Relaxed structures from a DFT study of Hf on Zn's site in MgZn3Se4 (P-43m)

They can include metastable forms and reference structures, such as a clean host or a free molecule. Learned potentials proposed many of the starting structures, and made any amorphous part.

A periodic cell (HfMg6Se24Zn17, charge +2), relaxed in r2SCAN with forces of up to 0.10 eV/Å left:
48
Lattice="-5.7376 -5.7376 5.7376 -5.7376 5.7376 5.7376 -5.7376 0 -11.4751" pbc="T T T"
Se -7.268 1.446 -7.174
Zn -8.531 -2.781 -5.808
Mg -5.69 -0.017 -5.688
Zn -8.689 2.96 -5.656
Se -9.965 -4.283 -4.279
Se -7.199 -1.463 -4.254
Se -10.026 1.479 -4.258
Hf -11.487 -2.852 -2.856
Zn -2.883 -0.023 -2.858
Zn -8.522 0.094 -2.929
Zn -11.481 2.891 -2.863
Zn -5.734 2.872 -2.837
Se -7.198 -4.249 -1.464
Se -12.934 1.479 -1.464
Se -10.019 4.263 -1.452
Se -4.28 -1.457 -1.449
Se -9.955 -1.43 -1.43
Se -7.208 1.49 -1.449
Mg -5.747 0.007 0.002
Mg -0.06 -0.014 -0.03
Zn -8.61 2.872 0.023
Zn -8.527 -2.946 0.106
Mg -11.498 0.059 0.059
Se -10.016 -4.26 1.504
Se -12.931 -1.464 1.481
Se -7.209 -1.442 1.484
Se -9.999 1.48 1.486
Se -4.296 1.488 1.485
Se -7.221 4.279 1.474
Zn -2.96 -0.076 2.781
Zn -5.76 -2.864 2.861
Zn -8.622 -0.001 2.881
Zn -11.447 2.874 2.886
Zn -5.789 2.873 2.872
Zn -14.273 -0.07 2.97
Se -7.216 -4.263 4.253
Se -4.297 -1.464 4.28
Se -10.027 -1.443 4.281
Se -7.235 1.479 4.272
Se -4.293 4.278 4.267
Zn -8.7 -2.95 5.652
Mg -5.73 0.062 5.698
Zn -8.621 2.876 5.733
Mg -11.493 0.005 5.761
Se -7.273 -1.429 7.185
Se -10.029 1.494 7.201
Se -7.209 4.263 7.206
Zn -8.707 0.099 8.687

A periodic cell (HfMg6Se24Zn17), relaxed in r2SCAN with forces of up to 0.14 eV/Å left:
48
Lattice="-5.7376 -5.7376 5.7376 -5.7376 5.7376 5.7376 -5.7376 0 -11.4751" pbc="T T T"
Mg -5.788 0.054 -11.412
Se -7.268 1.23 -7.228
Mg -11.381 0.183 -5.786
Zn -8.645 -2.818 -5.708
Mg -5.721 -0.079 -5.661
Se -9.939 1.571 -4.315
Se -10.077 -4.186 -4.16
Se -7.245 -1.469 -4.208
Zn -2.907 -0.043 -2.851
Zn -8.617 0.138 -2.948
Zn -11.446 2.836 -2.925
Zn -5.747 -2.881 -2.849
Zn -5.782 2.896 -2.842
Hf -11.762 -2.618 -2.655
Zn -13.932 -0.395 -2.44
Se -10.037 4.257 -1.455
Se -7.198 -4.273 -1.421
Se -4.299 -1.487 -1.445
Se -9.896 -1.4 -1.384
Se -7.214 1.477 -1.444
Se -12.936 1.589 -1.414
Zn -13.676 -2.157 -0.645
Mg -11.56 0.01 0.011
Mg -5.776 -0.02 0.006
Zn -8.638 2.862 0.002
Zn -8.541 -2.937 0.098
Se -7.259 4.277 1.45
Se -10.051 -4.259 1.501
Se -7.207 -1.483 1.511
Se -10.029 1.465 1.476
Se -4.316 1.464 1.485
Se -12.97 -1.396 1.575
Zn -5.712 -2.952 2.829
Zn -2.993 -0.181 2.762
Zn -8.637 -0.016 2.87
Zn -5.827 2.882 2.863
Zn -14.386 0.025 2.956
Se -7.268 1.473 4.244
Se -7.247 -4.289 4.251
Se -4.346 -1.491 4.289
Se -10.066 -1.442 4.277
Se -4.459 4.291 4.298
Zn -8.75 -2.973 5.614
Mg -11.447 0.045 5.834
Zn -8.692 2.794 5.774
Se -7.229 -1.443 6.946
Se -7.232 4.225 7.169
Se -9.927 1.39 7.31

A periodic cell (HfMg6Se24Zn17, atomic moments summing to 1.3 μB), relaxed in r2SCAN with forces of up to 0.17 eV/Å left:
48
Lattice="-5.7376 -5.7376 5.7376 -5.7376 5.7376 5.7376 -5.7376 0 -11.4751" pbc="T T T"
Se -10.029 -1.493 -7.166
Se -7.338 1.402 -7.137
Zn -8.528 -2.861 -5.777
Mg -5.731 0.003 -5.746
Zn -8.69 2.869 -5.699
Se -9.876 -4.336 -4.339
Se -7.177 -1.464 -4.27
Se -10.032 1.443 -4.239
Hf -11.475 -2.852 -2.87
Zn -8.537 0.037 -2.873
Zn -2.87 -0.006 -2.87
Zn -11.477 2.87 -2.868
Se -7.177 -4.278 -1.467
Se -4.265 -1.467 -1.467
Se -12.924 1.446 -1.496
Se -7.175 1.503 -1.472
Se -9.998 4.273 -1.481
Se -9.865 -1.403 -1.384
Zn -8.53 -2.896 0.05
Mg -11.457 0.012 0.006
Mg -5.748 -0.006 -0.008
Mg -0.015 0.004 0.01
Zn -8.605 2.87 -0.007
Se -12.927 -1.497 1.431
Se -9.992 -4.276 1.46
Se -7.186 -1.458 1.501
Se -1.48 -1.466 1.482
Se -9.996 1.482 1.471
Se -4.299 1.46 1.467
Se -7.212 4.269 1.467
Zn -11.461 -2.869 2.837
Zn -5.752 -2.868 2.898
Zn -14.272 -0.05 2.871
Zn -8.607 0.004 2.867
Zn -2.943 -0.049 2.868
Zn -11.464 2.868 2.87
Zn -5.749 2.868 2.866
Se -10.029 -1.456 4.234
Se -7.223 -4.273 4.276
Se -7.218 1.482 4.264
Se -4.303 4.274 4.275
Zn -8.685 -2.892 5.686
Mg -11.466 -0.007 5.747
Mg -5.765 0.011 5.736
Zn -8.608 2.869 5.741
Se -7.353 -1.404 7.125
Se -10.039 1.503 7.208
Zn -8.679 0.037 8.611

A periodic cell (HfMg6Se24Zn17, charge -2), relaxed in r2SCAN:
48
Lattice="-5.7376 -5.7376 5.7376 -5.7376 5.7376 5.7376 -5.7376 0 -11.4751" pbc="T T T"
Mg -5.826 0.093 -11.308
Zn -7.731 0.714 -9.432
Se -7.491 1.48 -6.931
Zn -8.523 -2.674 -5.989
Mg -5.639 0.087 -5.911
Mg -11.393 -0.105 -5.807
Zn -8.669 3.061 -5.509
Se -9.707 -4.246 -4.563
Se -7.12 -1.42 -4.355
Se -10.008 1.388 -4.278
Se -12.915 -1.46 -4.244
Hf -11.465 -3.392 -2.874
Zn -2.858 -0.055 -2.876
Zn -8.544 -0.02 -2.926
Zn -11.46 2.741 -2.884
Zn -5.769 2.861 -2.931
Zn -9.472 -5.031 -2.056
Se -7.178 -4.245 -1.45
Se -4.242 -1.552 -1.485
Se -10.016 -1.457 -1.504
Se -12.922 1.395 -1.488
Se -7.138 1.377 -1.475
Se -10.005 4.039 -1.418
Zn -8.607 -2.879 0
Mg -5.668 -0.066 0.009
Zn -8.593 2.71 0.002
Mg -11.544 -0.099 0.054
Se -4.282 1.501 1.427
Se -9.98 -4.293 1.5
Se -7.185 -1.493 1.459
Se -10.016 1.377 1.487
Se -7.219 4.183 1.466
Se -12.981 -1.39 1.642
Zn -11.499 2.855 2.803
Zn -5.699 -2.879 2.912
Zn -8.593 -0.066 2.857
Zn -5.702 2.853 2.917
Se -4.221 -1.394 4.077
Se -7.22 -4.288 4.228
Se -7.18 1.377 4.238
Se -10.014 -1.487 4.252
Se -4.347 4.313 4.345
Zn -8.592 -2.864 5.718
Mg -11.528 -0.065 5.715
Zn -8.608 2.708 5.719
Se -7.197 4.038 7.143
Se -10.059 1.373 7.202
Zn -8.655 -0.034 8.654

A periodic cell (HfMg6Se24Zn17, charge -4), relaxed in r2SCAN with forces of up to 0.15 eV/Å left:
48
Lattice="-5.7376 -5.7376 5.7376 -5.7376 5.7376 5.7376 -5.7376 0 -11.4751" pbc="T T T"
Se -7.541 1.104 -7.357
Zn -8.592 -2.797 -5.865
Mg -5.743 0.123 -5.858
Mg -11.41 0.059 -5.716
Se -9.936 1.65 -4.462
Se -10.018 -4.196 -4.415
Se -7.195 -1.423 -4.361
Se -4.404 1.335 -3.946
Zn -8.533 0.252 -3.126
Zn -5.809 -2.854 -2.879
Zn -11.441 2.751 -2.938
Zn -2.829 -0.088 -2.786
Hf -11.505 -2.925 -2.451
Zn -9.362 -4.906 -2.131
Zn -13.54 -1.034 -1.937
Se -9.814 -1.051 -1.552
Se -12.951 1.482 -1.491
Se -7.207 1.542 -1.459
Se -10.066 4.228 -1.489
Se -7.171 -4.115 -1.37
Se -4.302 -1.493 -1.436
Zn -9.967 -3.299 -0.337
Zn -12.519 -2.451 -0.116
Mg -5.913 -0.1 -0.019
Zn -8.662 2.901 -0.03
Mg -11.472 0.104 0.062
Se -4.377 1.425 1.339
Se -7.375 -1.527 1.429
Se -7.234 4.281 1.412
Se -9.968 1.537 1.53
Se -12.873 -1.176 1.833
Zn -3.056 -0.236 2.599
Zn -5.829 -2.885 2.693
Zn -5.741 2.869 2.829
Zn -8.54 -0.025 2.872
Zn -11.456 -2.699 3.006
Se -4.399 -1.506 4.185
Se -7.214 -4.293 4.262
Se -7.201 1.47 4.26
Se -9.946 -1.385 4.395
Zn -8.591 -2.912 5.72
Zn -8.724 2.758 5.746
Mg -11.482 0.133 5.768
Se -7.133 -1.535 7.1
Se -7.202 4.18 7.088
Se -9.984 1.441 7.28
Se -10.148 -1.406 9.853
Mg -11.441 -0.037 11.421

A periodic cell (HfMg6Se24Zn17, charge -3, atomic moments summing to 0.6 μB), relaxed in r2SCAN with forces of up to 0.13 eV/Å left:
48
Lattice="-5.7376 -5.7376 5.7376 -5.7376 5.7376 5.7376 -5.7376 0 -11.4751" pbc="T T T"
Se -7.474 1.121 -7.245
Zn -8.594 -2.768 -5.831
Mg -5.671 0.102 -5.804
Mg -11.411 0.085 -5.734
Se -10.061 -4.176 -4.42
Se -9.937 1.58 -4.382
Se -7.184 -1.428 -4.319
Se -4.37 1.435 -4.041
Zn -8.524 0.202 -3.041
Zn -5.785 -2.849 -2.861
Zn -11.446 2.764 -2.939
Zn -2.879 -0.05 -2.81
Hf -11.489 -2.881 -2.425
Zn -9.331 -5.075 -2.279
Zn -13.603 -0.766 -2.214
Se -12.931 1.514 -1.456
Se -10.063 4.187 -1.455
Se -7.17 -4.172 -1.387
Se -4.3 -1.478 -1.431
Se -9.814 -1.102 -1.44
Se -7.173 1.532 -1.447
Zn -9.513 -3.404 -0.496
Zn -13.18 -2.303 -0.349
Mg -5.862 -0.069 0.02
Zn -8.626 2.863 0.007
Mg -11.536 0.014 0.095
Se -7.326 -1.514 1.439
Se -4.342 1.457 1.393
Se -9.996 1.505 1.524
Se -7.23 4.293 1.451
Se -12.981 -1.254 1.773
Zn -5.807 -2.884 2.708
Zn -3.037 -0.195 2.665
Zn -11.491 -2.703 2.948
Zn -8.542 -0.021 2.861
Zn -5.748 2.9 2.867
Se -7.216 -4.295 4.243
Se -4.387 -1.498 4.206
Se -7.216 1.483 4.267
Se -4.326 4.206 4.266
Se -9.976 -1.39 4.356
Zn -8.626 -2.918 5.682
Mg -11.462 0.113 5.802
Zn -8.707 2.78 5.766
Se -7.118 -1.544 7.068
Se -7.201 4.216 7.122
Se -9.961 1.431 7.299
Mg -11.455 -0.035 11.394

A periodic cell (HfMg6Se24Zn17, charge -1, atomic moments summing to 0.7 μB), relaxed in r2SCAN:
48
Lattice="-5.7376 -5.7376 5.7376 -5.7376 5.7376 5.7376 -5.7376 0 -11.4751" pbc="T T T"
Se -7.357 1.21 -7.188
Mg -11.496 -5.705 -5.713
Zn -8.714 -2.779 -5.682
Mg -5.774 -0.055 -5.678
Mg -11.455 0.143 -5.744
Se -9.998 1.55 -4.279
Se -10.11 -4.179 -4.162
Se -7.262 -1.458 -4.199
Zn -2.904 -0.047 -2.893
Zn -8.631 0.144 -2.921
Zn -11.473 2.856 -2.9
Zn -5.77 2.898 -2.84
Hf -11.744 -2.584 -2.585
Zn -13.655 -0.502 -2.296
Se -4.308 -1.484 -1.489
Se -7.191 -4.277 -1.417
Se -7.209 1.491 -1.443
Se -12.977 1.662 -1.381
Se -10.048 4.277 -1.434
Se -9.821 -1.384 -1.346
Zn -13.65 -2.244 -0.538
Mg -11.628 -0.058 -0.075
Mg -5.771 -0.025 -0.012
Zn -8.658 2.85 0.007
Zn -8.52 -2.914 0.099
Se -10.072 1.432 1.433
Se -4.302 1.451 1.448
Se -7.243 4.26 1.433
Se -10.055 -4.257 1.477
Se -7.197 -1.463 1.517
Se -12.983 -1.379 1.638
Zn -5.699 -2.946 2.807
Zn -2.972 -0.176 2.762
Zn -8.646 0.015 2.853
Zn -11.498 2.84 2.857
Zn -5.764 2.889 2.864
Zn -14.425 0.064 2.965
Se -7.233 -4.315 4.208
Se -7.253 1.489 4.221
Se -4.379 -1.466 4.277
Se -10.046 -1.447 4.256
Se -4.388 4.301 4.273
Zn -8.696 -2.967 5.597
Zn -8.692 2.807 5.738
Mg -11.426 0.036 5.819
Se -7.299 -1.46 6.936
Se -7.228 4.228 7.141
Se -9.935 1.427 7.267

A periodic cell (HfMg6Se24Zn17, charge +1, atomic moments summing to 0.7 μB), relaxed in r2SCAN with forces of up to 0.15 eV/Å left:
48
Lattice="-5.7376 -5.7376 5.7376 -5.7376 5.7376 5.7376 -5.7376 0 -11.4751" pbc="T T T"
Se -7.286 1.43 -7.176
Zn -8.549 -2.82 -5.782
Mg -5.699 -0.001 -5.714
Zn -8.663 2.91 -5.686
Se -9.923 -4.309 -4.295
Se -7.189 -1.454 -4.27
Se -10.025 1.475 -4.25
Hf -11.482 -2.851 -2.873
Zn -5.725 -2.863 -2.862
Zn -2.88 -0.017 -2.855
Zn -8.533 0.073 -2.899
Zn -11.481 2.889 -2.865
Se -7.196 -4.257 -1.467
Se -4.285 -1.46 -1.453
Se -12.931 1.473 -1.471
Se -7.19 1.503 -1.459
Se -10.009 4.271 -1.465
Se -9.922 -1.411 -1.435
Mg -11.483 0.037 0.03
Mg -5.749 0.009 0.004
Mg -0.051 -0.002 -0.001
Zn -8.604 2.878 0.01
Zn -8.548 -2.9 0.061
Se -9.998 -4.262 1.484
Se -12.921 -1.482 1.46
Se -1.487 -1.466 1.481
Se -7.211 -1.443 1.489
Se -10.002 1.484 1.473
Se -4.298 1.475 1.488
Se -7.214 4.277 1.478
Zn -2.949 -0.058 2.849
Zn -11.456 -2.865 2.878
Zn -5.779 -2.864 2.886
Zn -14.281 -0.058 2.912
Zn -8.622 0.011 2.879
Zn -5.771 2.87 2.88
Se -7.235 -4.263 4.282
Se -4.313 -1.477 4.301
Se -10.027 -1.442 4.274
Se -7.233 1.48 4.28
Se -4.304 4.279 4.29
Zn -8.686 -2.899 5.699
Mg -5.749 0.043 5.729
Zn -8.629 2.873 5.748
Mg -11.49 0.012 5.757
Se -7.315 -1.404 7.189
Se -10.048 1.505 7.219
Zn -8.706 0.078 8.662

A periodic cell (HfMg6Se24Zn17), relaxed in r2SCAN:
48
Lattice="-5.7376 -5.7376 5.7376 -5.7376 5.7376 5.7376 -5.7376 0 -11.4751" pbc="T T T"
Se -7.144 1.477 -7.33
Mg -5.733 -0.053 -5.82
Zn -8.588 2.824 -5.779
Mg -11.383 -0.168 -5.714
Zn -9.426 -2.084 -5.025
Se -7.122 -1.493 -4.275
Se -9.967 1.442 -4.304
Se -4.244 1.361 -4.293
Se -9.944 -4.61 -4.205
Hf -11.207 -2.69 -3.12
Zn -2.843 -0.092 -2.873
Zn -8.517 -0.003 -2.948
Zn -5.704 2.765 -2.9
Zn -14.356 0.076 -2.77
Zn -11.496 2.715 -2.849
Se -4.226 -1.556 -1.47
Se -7.173 1.427 -1.456
Se -12.996 1.492 -1.422
Se -10.002 4.118 -1.428
Se -9.903 -1.444 -1.33
Mg -5.72 -0.092 -0.037
Mg -11.557 0.06 0.002
Zn -8.584 2.782 0.04
Zn -8.496 -3.03 0.066
Se -12.881 -1.577 1.434
Se -4.272 1.402 1.419
Se -7.183 -1.534 1.457
Se -9.983 1.391 1.49
Se -7.177 4.189 1.477
Zn -2.807 -0.057 2.741
Zn -5.697 -2.916 2.842
Zn -8.561 -0.057 2.869
Zn -11.442 2.811 2.859
Zn -5.726 2.774 2.872
Zn -14.253 -0.271 2.97
Se -4.22 -1.467 4.106
Se -7.17 -4.327 4.248
Se -10.002 -1.533 4.208
Se -12.909 1.367 4.249
Se -4.246 4.195 4.225
Se -7.147 1.359 4.29
Zn -8.681 -2.992 5.633
Mg -11.446 -0.097 5.736
Zn -8.568 2.76 5.723
Mg -5.74 5.607 5.686
Se -7.389 -1.47 7.149
Se -10.012 1.402 7.178
Se -7.165 4.158 7.164

A periodic cell (HfMg6Se24Zn17, atomic moments summing to 1.2 μB), relaxed in r2SCAN with forces of up to 0.13 eV/Å left:
48
Lattice="-5.7376 -5.7376 5.7376 -5.7376 5.7376 5.7376 -5.7376 0 -11.4751" pbc="T T T"
Se -7.159 1.44 -7.281
Mg -5.721 -0.06 -5.788
Mg -11.419 -0.08 -5.735
Zn -8.599 2.797 -5.729
Zn -9.181 -2.447 -5.223
Se -9.886 -4.662 -4.301
Se -9.966 1.405 -4.26
Se -4.238 1.379 -4.292
Se -12.929 4.166 -4.281
Se -7.157 -1.472 -4.242
Hf -11.301 -2.827 -3.174
Zn -2.85 -0.08 -2.873
Zn -5.666 2.801 -2.899
Zn -8.483 0.027 -2.838
Zn -14.365 0.078 -2.753
Zn -11.495 2.728 -2.839
Se -4.247 -1.547 -1.482
Se -9.901 -1.436 -1.443
Se -13.001 1.51 -1.392
Se -7.122 1.477 -1.436
Se -9.987 4.145 -1.444
Zn -8.577 -2.949 0.022
Mg -5.709 -0.078 -0.02
Mg -11.508 0.01 -0.047
Zn -8.589 2.792 0.04
Se -12.857 -1.581 1.425
Se -7.197 -1.52 1.448
Se -4.252 1.402 1.438
Se -9.991 1.392 1.475
Se -7.181 4.204 1.477
Zn -5.742 -2.921 2.839
Zn -2.822 -0.059 2.818
Zn -8.566 -0.047 2.862
Zn -11.459 2.796 2.855
Zn -5.724 2.781 2.854
Zn -14.202 -0.248 2.961
Se -9.993 -1.503 4.234
Se -4.281 -1.478 4.174
Se -4.24 4.165 4.235
Se -7.19 -4.323 4.262
Se -12.924 1.398 4.267
Se -7.178 1.405 4.272
Zn -8.664 -2.953 5.665
Mg -11.456 -0.067 5.744
Zn -8.597 2.787 5.731
Mg -5.772 5.569 5.656
Se -7.381 -1.393 7.133
Se -10.023 1.424 7.2

A periodic cell (HfMg6Se24Zn17, charge -1, atomic moments summing to 0.6 μB), relaxed in r2SCAN with forces of up to 0.10 eV/Å left:
48
Lattice="-5.7376 -5.7376 5.7376 -5.7376 5.7376 5.7376 -5.7376 0 -11.4751" pbc="T T T"
Mg -5.738 -0.001 -11.419
Se -7.225 -1.488 -9.975
Se -7.472 1.326 -7.192
Mg -5.597 0.171 -5.859
Zn -8.557 -2.829 -5.756
Mg -11.507 -0.038 -5.689
Zn -8.674 2.913 -5.74
Se -7.101 -1.412 -4.37
Se -9.852 -4.364 -4.291
Se -10.036 1.512 -4.307
Se -12.967 -1.503 -4.19
Se -4.19 1.351 -4.079
Zn -8.447 0.149 -3.032
Zn -5.723 -2.848 -2.891
Zn -11.464 2.861 -2.832
Zn -2.834 -0.081 -2.726
Hf -11.311 -2.997 -2.556
Se -9.851 -1.154 -1.54
Se -12.939 1.465 -1.455
Se -7.134 1.507 -1.475
Se -9.94 4.221 -1.497
Se -4.288 -1.516 -1.386
Zn -9.472 -3.723 -0.761
Mg -11.412 0.058 0.02
Zn -8.58 2.84 0.001
Mg -5.847 -0.088 0.051
Se -12.815 -1.576 1.379
Se -7.313 -1.559 1.439
Se -4.347 1.452 1.437
Se -9.955 1.481 1.509
Se -7.198 4.249 1.51
Zn -14.167 -0.123 2.826
Zn -3.049 -0.102 2.798
Zn -11.344 -2.895 2.894
Zn -5.857 -2.822 2.852
Zn -8.525 -0.062 2.856
Zn -5.759 2.833 2.895
Se -12.872 1.425 4.216
Se -4.342 -1.524 4.306
Se -9.985 -1.436 4.321
Se -7.21 1.447 4.318
Se -4.309 4.29 4.273
Se -7.191 -4.28 4.354
Zn -8.632 -2.878 5.754
Mg -11.491 0.009 5.775
Zn -8.632 2.821 5.781
Se -10.043 1.475 7.267
Zn -8.635 0.015 8.623

A periodic cell (HfMg6Se24Zn17, charge -1, atomic moments summing to 0.6 μB), relaxed in r2SCAN with forces of up to 0.14 eV/Å left:
48
Lattice="-5.7376 -5.7376 5.7376 -5.7376 5.7376 5.7376 -5.7376 0 -11.4751" pbc="T T T"
Se -7.171 1.44 -7.282
Mg -5.734 -0.057 -5.791
Zn -8.582 2.809 -5.751
Mg -11.348 -0.23 -5.659
Zn -9.461 -2.09 -4.992
Se -9.883 -4.649 -4.264
Se -7.116 -1.484 -4.252
Se -9.957 1.443 -4.279
Se -4.228 1.369 -4.296
Hf -11.302 -2.783 -3.198
Zn -2.838 -0.08 -2.866
Zn -8.514 -0.012 -2.888
Zn -5.679 2.787 -2.92
Zn -14.378 0.068 -2.757
Zn -11.495 2.711 -2.845
Se -4.215 -1.564 -1.468
Se -7.133 1.464 -1.456
Se -9.896 -1.436 -1.408
Se -12.985 1.476 -1.422
Se -9.998 4.119 -1.413
Zn -8.57 -2.961 0.011
Mg -5.716 -0.09 -0.043
Mg -11.506 0.013 -0.043
Zn -8.575 2.781 0.044
Se -12.862 -1.569 1.431
Se -7.198 -1.527 1.435
Se -4.268 1.411 1.395
Se -9.975 1.384 1.489
Se -7.168 4.188 1.492
Zn -5.713 -2.893 2.837
Zn -2.812 -0.034 2.76
Zn -8.54 -0.048 2.874
Zn -11.451 2.808 2.855
Zn -5.711 2.754 2.877
Zn -14.267 -0.26 2.958
Se -4.219 -1.463 4.073
Se -10.006 -1.508 4.203
Se -4.255 4.171 4.241
Se -7.171 -4.321 4.257
Se -7.119 1.341 4.31
Se -12.919 1.38 4.262
Zn -8.676 -2.953 5.632
Mg -11.454 -0.082 5.739
Zn -8.552 2.751 5.729
Mg -5.73 5.604 5.694
Se -7.468 -1.413 7.129
Se -10.027 1.418 7.184
Se -7.17 4.163 7.17

A periodic cell (HfMg6Se24Zn17), relaxed in r2SCAN:
48
Lattice="-5.7376 -5.7376 5.7376 -5.7376 5.7376 5.7376 -5.7376 0 -11.4751" pbc="T T T"
Se -7.268 1.229 -7.21
Mg -11.403 0.184 -5.78
Zn -8.668 -2.794 -5.707
Mg -5.715 -0.085 -5.644
Se -9.955 1.571 -4.309
Se -10.082 -4.185 -4.163
Se -7.258 -1.464 -4.204
Zn -2.901 -0.04 -2.86
Zn -8.623 0.145 -2.942
Zn -11.465 2.84 -2.923
Zn -5.771 2.895 -2.838
Hf -11.751 -2.63 -2.644
Zn -13.799 -0.499 -2.328
Se -4.302 -1.479 -1.463
Se -10.046 4.261 -1.458
Se -7.196 -4.269 -1.424
Se -9.896 -1.406 -1.381
Se -7.216 1.483 -1.448
Se -12.958 1.602 -1.41
Zn -13.743 -2.245 -0.569
Mg -11.584 0 -0.009
Mg -5.773 -0.018 -0.006
Zn -8.642 2.867 0.001
Zn -8.528 -2.927 0.102
Se -7.255 4.284 1.437
Se -10.044 -4.253 1.497
Se -7.203 -1.467 1.509
Se -10.039 1.462 1.459
Se -4.316 1.469 1.475
Se -12.971 -1.4 1.585
Zn -5.697 -2.943 2.804
Zn -3.006 -0.172 2.756
Zn -8.638 0.003 2.863
Zn -11.484 2.856 2.877
Zn -5.822 2.892 2.854
Zn -14.39 0.032 2.965
Se -7.232 -4.286 4.231
Se -7.265 1.486 4.238
Se -4.358 -1.473 4.286
Se -10.053 -1.442 4.272
Se -4.451 4.296 4.284
Zn -8.738 -2.982 5.6
Mg -5.787 -5.686 5.786
Mg -11.434 0.05 5.826
Zn -8.703 2.807 5.761
Se -7.224 -1.464 6.95
Se -7.237 4.239 7.167
Se -9.925 1.405 7.29

A periodic cell (HfMg6Se24Zn17, charge -2), relaxed in r2SCAN with forces of up to 0.10 eV/Å left:
48
Lattice="-5.7376 -5.7376 5.7376 -5.7376 5.7376 5.7376 -5.7376 0 -11.4751" pbc="T T T"
Se -7.381 1.173 -7.153
Zn -8.593 -2.758 -5.821
Mg -5.651 0.003 -5.719
Mg -11.414 0.091 -5.739
Se -10.093 -4.149 -4.402
Se -9.95 1.566 -4.364
Se -7.212 -1.452 -4.26
Se -4.342 1.451 -4.099
Zn -8.531 0.214 -3.01
Zn -11.434 2.803 -2.939
Zn -5.751 -2.862 -2.848
Zn -2.875 -0.037 -2.826
Hf -11.479 -2.846 -2.45
Zn -9.315 -5.113 -2.311
Zn -13.61 -0.65 -2.313
Se -7.133 -4.24 -1.419
Se -4.284 -1.468 -1.434
Se -9.87 -1.129 -1.387
Se -12.914 1.549 -1.446
Se -7.167 1.511 -1.432
Se -10.042 4.188 -1.445
Zn -9.347 -3.43 -0.54
Zn -13.544 -2.256 -0.477
Mg -5.831 -0.071 0.042
Zn -8.612 2.852 0.026
Mg -11.594 0.021 0.129
Se -7.311 -1.519 1.435
Se -4.317 1.464 1.424
Se -9.997 1.489 1.521
Se -7.221 4.283 1.467
Se -13.031 -1.344 1.681
Zn -5.776 -2.863 2.707
Zn -2.999 -0.135 2.717
Zn -11.517 -2.747 2.9
Zn -8.547 -0.039 2.862
Zn -5.755 2.876 2.875
Se -7.205 -4.28 4.225
Se -4.354 -1.466 4.217
Se -10.008 -1.42 4.322
Se -7.221 1.481 4.272
Se -4.33 4.251 4.256
Zn -8.659 -2.941 5.644
Mg -5.751 5.72 5.678
Mg -11.436 0.084 5.826
Zn -8.699 2.795 5.773
Se -7.097 -1.583 7.052
Se -7.205 4.246 7.156
Se -9.937 1.431 7.306

A periodic cell (HfMg6Se24Zn17, charge -2), relaxed in r2SCAN with forces of up to 0.12 eV/Å left:
48
Lattice="-5.7376 -5.7376 5.7376 -5.7376 5.7376 5.7376 -5.7376 0 -11.4751" pbc="T T T"
Se -7.403 1.194 -7.14
Zn -8.592 -2.75 -5.802
Mg -5.666 0.028 -5.722
Mg -11.412 0.095 -5.734
Se -10.08 -4.152 -4.37
Se -9.956 1.579 -4.363
Se -7.21 -1.442 -4.25
Se -4.342 1.462 -4.093
Zn -8.55 0.219 -3.001
Zn -11.439 2.804 -2.935
Zn -5.749 -2.86 -2.848
Zn -2.88 -0.03 -2.824
Hf -11.489 -2.834 -2.418
Zn -13.695 -0.588 -2.369
Se -7.126 -4.218 -1.382
Se -4.28 -1.471 -1.427
Se -9.85 -1.142 -1.381
Se -7.17 1.516 -1.431
Se -12.92 1.555 -1.439
Se -10.056 4.187 -1.424
Zn -9.441 -3.566 -0.643
Zn -13.544 -2.188 -0.501
Mg -5.829 -0.067 0.043
Zn -8.625 2.836 0.033
Mg -11.586 0.01 0.102
Se -7.298 -1.514 1.445
Se -4.312 1.468 1.424
Se -10.009 1.478 1.525
Se -7.228 4.28 1.467
Se -13.049 -1.301 1.699
Zn -5.763 -2.855 2.714
Zn -2.996 -0.126 2.734
Zn -11.53 -2.738 2.908
Zn -8.543 -0.038 2.861
Zn -5.759 2.87 2.869
Zn -14.821 0.443 3.275
Se -7.199 -4.275 4.228
Se -4.352 -1.468 4.23
Se -10.009 -1.416 4.322
Se -7.218 1.481 4.275
Se -4.349 4.256 4.265
Zn -8.655 -2.935 5.643
Mg -5.756 5.737 5.697
Mg -11.428 0.074 5.84
Zn -8.689 2.795 5.776
Se -7.097 -1.58 7.059
Se -7.209 4.252 7.164
Se -9.921 1.423 7.316

A periodic cell (HfMg6Se24Zn17, charge -1, atomic moments summing to 0.6 μB), relaxed in r2SCAN with forces of up to 0.12 eV/Å left:
48
Lattice="-5.7376 -5.7376 5.7376 -5.7376 5.7376 5.7376 -5.7376 0 -11.4751" pbc="T T T"
Se -7.488 1.402 -7.128
Zn -8.453 -2.739 -5.894
Mg -5.606 0.105 -5.943
Mg -11.467 -0.062 -5.741
Zn -8.647 2.975 -5.622
Se -9.862 -4.216 -4.586
Se -7.095 -1.395 -4.359
Se -12.935 -1.544 -4.272
Se -10.02 1.418 -4.29
Se -12.905 4.258 -4.272
Zn -8.533 0.007 -2.937
Zn -2.852 -0.041 -2.899
Zn -11.43 2.812 -2.857
Hf -11.322 -3.184 -2.732
Zn -9.476 -4.99 -2.048
Se -7.123 -4.241 -1.476
Se -4.218 -1.513 -1.486
Se -12.903 1.414 -1.514
Se -7.132 1.419 -1.512
Se -9.877 -1.408 -1.403
Se -9.958 4.066 -1.43
Zn -8.514 -2.896 0.026
Mg -11.505 -0.059 0.05
Mg -5.719 -0.063 -0.046
Zn -8.571 2.728 -0.006
Se -4.289 1.471 1.386
Se -7.196 4.219 1.439
Se -9.956 -4.279 1.491
Se -7.151 -1.462 1.512
Se -12.99 -1.434 1.517
Se -9.986 1.408 1.491
Zn -2.954 -0.039 2.745
Zn -11.5 -2.854 2.755
Zn -5.714 -2.925 2.847
Zn -5.727 2.848 2.843
Zn -11.459 2.878 2.814
Zn -8.591 -0.023 2.893
Se -7.204 -4.297 4.237
Se -10.014 -1.491 4.234
Se -4.278 -1.47 4.189
Se -4.279 4.257 4.232
Se -7.167 1.441 4.272
Zn -8.609 -2.863 5.669
Mg -11.479 -0.029 5.702
Zn -8.566 2.837 5.733
Se -9.982 1.429 7.18
Zn -8.592 -0.027 8.585
Mg -11.461 -0.012 11.429
